Calculated properties

When P-doped ZnTe (10^17.62 cm⁻³) grown at 1000 °C with an anion share of 0.31 is calculated with HSE (33% exact exchange) defect energies with mass action, the log10 of the free hole concentration p in cm⁻³ is 17.54, the log10 concentration at the solubility limit (at./cm³) is 19.54 and the supersaturation of the dopant is -0.975 eV.

We ran HSE on PtSeS (space group P3m1) and found that its theoretical band gap Eg is 0.68 eV.

We ran r²SCAN on hexagonal AlZrNi₂(0001) surface (space group P6₃/mmc) (no spin) and found that its surface formation energy is 1.91 J/m^2.

When alpha-GeSe is calculated with vdW-DF3-opt2, the net magnetization is 0.00 μB per atom.

We ran r²SCAN on rhombohedral Mg₃TeO₆ (space group R3̄) and found that its hydrogenic donor ionization energy ED is 111.64 meV, its orbit radius of a donor electron in the hydrogenic model is 7.5 Å and its effective static dielectric constant seen by a point charge is 8.7.

When orthorhombic HfTeO₄ (space group Pca2₁) is calculated with r2SCAN+rVV10, the V/N is 12.3 Å^3/atom.

We ran r²SCAN on BP (space group P3m1) and found that its crystal density is 2.97 g/cc, its formation energy with respect to competing phases is -290 meV per atom and its atomization energy per atom is 5.27 eV/atom. When BP (F-43m) is measured, the cohesive energy is 5.04 eV per atom (heats of formation). When BP (cubic, F-43m) is measured, the density is 2.97 g/cm³ (theoretical density).

When Rh3SbTe3 (space group Cm) is calculated with r²SCAN, the net magnetization is 0.00 μB per atom.

We ran the study of doping limits (r2SCAN, against HSE06's band edges) on Ba2OsH6 (space group Fm-3m) and found that its E_pin(p-type) − E_VBM is 0.50 eV and its n-type doping limit (E_CBM − EF) is -0.34 eV.

We ran r²SCAN on tetragonal Pd₂NpGe₂ (space group I4/mmm) and found that its net magnetization is 0.00 μB per atom.

When cubic ordered Ba₀.₅Ca₀.₅(100) surface (space group Pm3̄m) is calculated with r2SCAN+rVV10, the surface formation energy is 0.46 J/m^2.

We ran r²SCAN on tetragonal OsReSi₃(103) surface (space group P4̄c2) and found that its surface formation energy is 1.90 J/m^2.